Simulation summary

InGaAl10As12 (space group Amm2) by r2SCAN+rVV10 (remark: doubtful: it includes the strain energy of another functional's geometry) → mixing energy relative to GaAl5As6 and InAl5As6 in the Pmm2 structure 0.736 meV/atom